Simulation summary

thermal ALD of Ir on Ir(111) from Ir(EtCp)(cod), then NH3, then H2, doses: 10 Pa for 2 s then 100 Pa for 10 s then 100 Pa for 10 s, with 5 s purges, cod: 1,5-cyclooctadiene; a mean-field microkinetic model on r²SCAN+rVV10//rev-vdW-DF2 (worse than guessing on published processes) (remark: this model missed its lab check; the model has no sink for the precursor's carbon, so any that stays limits growth; self-limited growth); net growth per cycle (GPC) of Ir at 400 °C: 1.3 atoms/nm²
ABC-type thermal ALD of IrSi (A = IrCl3, B = SiHCl3, C = H2) on Si-terminated IrSi(011) (cell axes b < a < c), doses: 10 Pa for 2 s then 100 Pa for 10 s then 100 Pa for 10 s, with 5 s purges; a mean-field microkinetic model on r²SCAN+rVV10//rev-vdW-DF2 (worse than guessing on published processes) (remark: this model missed its lab check; growth from the precursor alone may be false; some by-products' volatility is assumed; saturation is unsure, as dense layers rebuild the surface; no growth of IrSi; that may be false, as this functional puts deposition too far uphill; not yet steady); net growth per cycle (GPC) of Ir at 100 °C: 0.078 atoms/nm²; net growth per cycle (GPC) of Si at 100 °C: 0.00 atoms/nm²